First-principles data

- ordered WSe$_{0.5}$Te$_{1.5}$ [P$\bar{6}$m2], P3m1 configuration, 0% heteroatomic pairs: vdW-DF-cx (remark: doubtful: it includes the strain energy of another functional's geometry) energy per atom referenced to the P3m1-ordered phase with 7% unlike pairs 2.250 meV atom⁻¹